DFT results

- Al2AsSb in P3m1: PBEsol (remark: without LO-TO splitting) highest zone-center phonon frequency 368 cm-1
- iron palladium in Pm-3m, at p = 1.5 GPa: PBEsol (remark: not the ground state) density of states within about 0.2 eV of the Fermi level 1.422 states/eV per atom, mean Fermi velocity 2.783 10⁵ m/s, spin polarisation near the Fermi level -85.91 %, largest spin moment on one atom 3.040 μB; vs measured: FePd (CuAuI type, P4/mmm) at ambient pressure: ordered moment = 2.85 μB (for Fe)